4H-carborundum [No. 186], manganese at the silicon position (Mn<sub>Si</sub>), 4H, site Si_k, q = -2, 2S = 5, n<sub>def</sub> = 1 × 10²⁰ cm⁻³, no phonon-carrier scattering / HSE06 (partly with r2SCAN force constants) + T-matrix and Boltzmann transport (remark: the same calculation in r2SCAN missed its lab check on dopants that give free carriers; the defect's scattering is probably a little low; leaves out scattering by the defect's spin or reorientation) / average phonon-defect scattering rate at 2 THz due to force-constant changes only 0.11 ns⁻¹ / average phonon-defect scattering rate at 3 THz due to force-constant changes only 0.59 ns⁻¹ / average phonon-defect scattering rate at 4 THz due to force-constant changes only 2.1 ns⁻¹ / average phonon-defect scattering rate at 6 THz due to force-constant changes only 30 ns⁻¹ / average phonon-defect scattering rate at 8 THz due to force-constant changes only 140 ns⁻¹ / average phonon-defect scattering rate at 12 THz due to force-constant changes only 82 ns⁻¹
cubic diamond (carbon), vanadium at a substitutional site, 1×10²⁰ cm⁻³ defects in the +1 charge state, V displaced from the lattice site on relaxation, without phonon–carrier scattering / HSE06 (partly with r2SCAN force constants) + T-matrix and Boltzmann transport (remark: the same calculation in r2SCAN missed its lab check on dopants that give free carriers; from a small supercell, whose images affect the defect strongly) / average phonon-defect scattering rate at 4 THz due to force-constant changes only 0.25 ns⁻¹ / average phonon-defect scattering rate at 6 THz due to force-constant changes only 1.3 ns⁻¹ / average phonon-defect scattering rate at 8 THz due to force-constant changes only 4.5 ns⁻¹ / average phonon-defect scattering rate at 12 THz due to force-constant changes only 30 ns⁻¹ / average phonon-defect scattering rate at 16 THz due to force-constant changes only 160 ns⁻¹ / average phonon-defect scattering rate at 24 THz due to force-constant changes only 130 ns⁻¹